Calculated properties

Within r2SCAN+rVV10, a rutile cell of 8 TiO2 formula units in which hafnium replaces 1 of the titanium atoms ((001)-oriented film under +2% biaxial strain, space group C2, axes of the ideal rutile cell with a ≤ b) (remark: not checked against measurements; functionals disagree on how polar it is; undoped rutile TiO2 comes out much too soft; includes local shifts around the defects) is found to have a mean polar displacement of Ti along a of 0.026 Å, a mean polar displacement of Ti along b of 0.026 Å and a mean polar displacement of Ti along c of 0.000 Å.
Within r2SCAN+rVV10, rutile-type TiO2 with 2 substitutional Al on the Ti sublattice and 1 vacancy on the O sublattice per 8-formula-unit cell (lowest-energy configuration found, (100) film under -2% biaxial strain, space group P1, ideal rutile axes) (remark: not checked against measurements; undoped rutile TiO2 comes out much too soft; includes local shifts around the defects) is found to have a mean polar displacement of Ti along a of 0.036 Å, a mean polar displacement of Ti along b of 0.030 Å, a mean polar displacement of Ti along c of 0.035 Å and an ionic polarization from formal charges of 10.9 μC/cm².
perovskite CaTiO3 with 4 La for Ca and 4 Al for Ti in 8 formula units (one quasi-random cell, stress-free, space group P1, pseudocubic axes a ≤ b ≤ c) was studied in LDA (remark: not checked against measurements; the perovskite cell's tilts and polarity may come from its cation order; includes local shifts around the defects), where its mean polar displacement of Ti along a equals 0.000 Å, its mean polar displacement of Ti along b equals 0.024 Å, its mean polar displacement of Ti along c equals 0.018 Å and its ionic polarization from formal charges equals 0.8 μC/cm².
anatase TiO2:Sr,H (1 Sr replacing Ti, 2 interstitial H, 8-formula-unit cell) (space group P2, fully optimized lattice, most stable atomic arrangement found, axes referred to ideal anatase with a ≤ b) was studied in PBEsol (remark: not checked against measurements; includes local shifts around the defects), where its mean polar displacement of Ti along a equals 0.029 Å, its mean polar displacement of Ti along b equals 0.029 Å, its mean polar displacement of Ti along c equals 0.000 Å and its ionic polarization from formal charges equals 3.2 μC/cm².
Within r2SCAN+rVV10, a (110) superlattice of perovskite SrTiO3 and BaTiO3 (2 and 2 cation planes in turn, stress-free, space group Pc, pseudocubic axes a ≤ b) (remark: not checked against measurements; omits the quantum motion that keeps real SrTiO3 non-polar) is found to have a mean polar displacement of Ti along a of 0.085 Å, a mean polar displacement of Ti along b of 0.085 Å and a mean polar displacement of Ti along c of 0.061 Å.
anatase TiO2 with 1 Sc for Ti and 1 interstitial Li in 8 formula units (lowest arrangement found, stress-free, space group Cmm2, the ideal anatase cell's axes a ≤ b) was studied in LDA (remark: not checked against measurements; functionals give different space groups; includes local shifts around the defects), where its mean polar displacement of Ti along a equals 0.000 Å, its mean polar displacement of Ti along b equals 0.000 Å and its mean polar displacement of Ti along c equals 0.003 Å.
Ba-substituted perovskite SrTiO3 (4 Ba on Sr sites per 8 formula units) (one quasi-random cell, (001) film at -3% biaxial strain, space group P42mc, pseudocubic axes a ≤ b) was studied in PBEsol (remark: not checked against measurements; for one orientation of the dopants; omits the quantum motion that keeps real SrTiO3 non-polar; includes local shifts around the defects), where its mean polar displacement of Ti along a equals 0.000 Å, its mean polar displacement of Ti along b equals 0.000 Å and its mean polar displacement of Ti along c equals 0.245 Å.
Within PBEsol, (Mg, F) co-doped anatase TiO2 (1 Mg_Ti + 2 F_O in 8 f.u.) (energetically most favorable arrangement found, no external stress, Cm space group, axes of the anatase parent cell with a ≤ b) (remark: not checked against measurements; includes local shifts around the defects) is found to have a mean polar displacement of Ti along a of 0.019 Å, a mean polar displacement of Ti along b of 0.000 Å, a mean polar displacement of Ti along c of 0.054 Å and an ionic polarization from formal charges of 9.0 μC/cm².